Calculated properties

- wurtzite AlN with In on 25% of the cation sites, stress-free, one quasi-random Al36In12N48 cell, lowest unconstrained path found for polarization reversal in 48 formula units: LDA (remark: not checked against measurements) switching barrier 98.5 meV per formula unit
- gas-phase dissociation OEt → MeCHO + H, parent molecule: ethoxyl radical: PBE0-D3(BJ)//ωB97X-D3(BJ) (remark: not checked against measurements; a structure keeps a stray imaginary mode) bond dissociation energy at 0 K 0.81 eV
- dissociation of adsorbed CNH to adsorbed NH and C on the Si termination of PtSi(011) (cell with b < a < c): r2SCAN+rVV10//rev-vdW-DF2 (remark: not checked against measurements; the surface itself rearranges) reaction energy (each species adsorbed separately) 0.77 eV
- wurtzite aluminum nitride (space group P63mc), Ge atom occupying an Al lattice site, charge -1, defect conc. 1E20 cm-3, w/o free-carrier scattering: PBEsol (partly with r2SCAN force constants) + T-matrix and Boltzmann transport (remark: the same calculation in r2SCAN missed its lab check on dopants that give free carriers; the defect's scattering is probably a little low) mean phonon-defect scattering rate from the force-constant change alone (2 THz) 9.6 ns⁻¹, mean phonon-defect scattering rate from the force-constant change alone (3 THz) 270 ns⁻¹, mean phonon-defect scattering rate from the force-constant change alone (4 THz) 200 ns⁻¹, mean phonon-defect scattering rate from the force-constant change alone (6 THz) 82 ns⁻¹, mean phonon-defect scattering rate from the force-constant change alone (8 THz) 110 ns⁻¹, mean phonon-defect scattering rate from the force-constant change alone (12 THz) 110 ns⁻¹